Simulation summary

[optPBE-vdW] ordered InP0.5Sb0.5 (P1), neutral vacant In site (site 2 of 4), 32-atom cell, from the pure elements (remark: doubtful: it includes the strain energy of another functional's geometry): formation energy E_f = 1.74 eV
[hybrid DFT (HSE06)] ZrGe2Si3N8 (Imm2), neutral Zr on the Ge site, 28-atom cell, from the pure elements (remark: doubtful: it includes the strain energy of another functional's geometry): formation energy E_f = -2.47 eV
[AM05] HfGeSi2O8 (Immm), neutral Si on the Hf site, 48-atom cell, from the pure elements (remark: doubtful: it includes the strain energy of another functional's geometry): formation energy E_f = 1.60 eV
[hybrid DFT (HSE06)] Cs2HgClBr3 (Immm), neutral Hg self-interstitial, 35-atom cell, from the pure elements (remark: doubtful: it includes the strain energy of another functional's geometry): formation energy E_f = 0.61 eV